Calculated properties

Compound; Symmetry; Theory; Result
La3BiO7; Cmcm; DFT-r2SCAN; calculated minimum vertical gap between the valence and conduction bands 2.09 eV
Ba1 O6 Pb1 Po1 Zr1; No. 15; DFT-HSE06; "calculated minimum vertical gap between the valence and conduction bands 3.17 eV; calculated density 7.97 g/cm^3; energy relative to competing phases 77 meV atom⁻¹"